Crystal; Symmetry; System; Method; Remark; Spin density integrated over the atom's Voronoi cell [electrons]
HfO2; Pca21; W on Hf's site, charge 0, spin 1, about C1 symmetry, nucleus: Hf with 7 O at 2.04 to 2.24 Å, 3.43 Å from the atom with the most spin; PBEsol on HSE06 geometries; the electron may be partly the host's own; 0.007